The neutral point defect In(i) in wurtzite InN (36-atom supercell, In-rich conditions) was studied in DFT (PBE) (remark: doubtful: it includes the strain energy of another functional's geometry), where its formation energy equals 6.48 eV.
rock-salt SnSb was studied in DFT (PBE), where its lattice constant a equals 6.190 Å, its density equals 6.736 g/cm³, its mean distance to the nearest neighbour equals 3.095 Å and its shortest distance between two atoms equals 3.095 Å. When it is measured, a = 6.13 Å (NaCl type) and the density is 6.94 g/cm³ (B1).
2H-WS2 was studied in DFT-LDA, where its computed band gap equals 0.92 eV. When it is measured, the band gap is 1.35 eV (indirect).
Within DFT (PBEsol), MgCo6Si4Ge2 (P3m1) is found to have a computed band gap of 0.00 eV.